When the (001) surface of WPt₂ (space group Cmcm, #63) (film thickness 9.0 Å) is calculated with WC, the N(E) within ~0.2 eV of EF is 0.744 states/eV per atom.